r2SCAN (VASP, on a learned potential's structure, cutoff ev: 450, mesh ang: 32) run on Cu Σ3(112) grain boundary with O at interstitial site 3 (2-fold supercell) finished: E_seg per defect = -0.86 eV
r2SCAN (our DFT code, on a learned potential's structure) run on S-decorated Σ19(116) Mo grain boundary (boundary model 2, interstitial site 2) finished: resistance-area product = 1.164 fΩ m²